Formula, Symmetry, Case, Method, Remark, Result
Si4CGe3, Amm2, -, LDA, "doubtful: the average over energy may be far from the value at the Fermi level itself, and can even change the other way", density of states within about 0.4 eV of the Fermi level 0.135 states/eV per atom
HfZrMo2W2, Imm2, -, r2SCAN, -, density of states within about 0.4 eV of the Fermi level 0.484 states/eV per atom
In5Th3, Cmcm, "Hg_In defect (site 2 of 3), 1/20 substitution", PBEsol, -, density of states within about 0.4 eV of the Fermi level 0.565 states/eV per atom
ε-FeSi-type NiSi, -, "In_Si defect, 6.25% In substitution", LDA, -, density of states within about 0.4 eV of the Fermi level 0.377 states/eV per atom
A7 Sb, -, -, PBE, doubtful, density of states within about 0.4 eV of the Fermi level 0.201 states/eV per atom
zinc-blende CuO, -, "N_O defect, 12.5% N substitution", r2SCAN, -, density of states within about 0.4 eV of the Fermi level 0.969 states/eV per atom
CrTiC2, R-3m, "Fe_Cr defect, 1/7 substitution", PBEsol, -, density of states within about 0.4 eV of the Fermi level 0.539 states/eV per atom; spin polarisation near the Fermi level -2.91 %; net spin moment of the cell 2.745 μB; largest spin moment on one atom 1.402 μB
Pb2Au4P3Sb, Cm, -, TPSS, -, density of states within about 0.4 eV of the Fermi level 0.336 states/eV per atom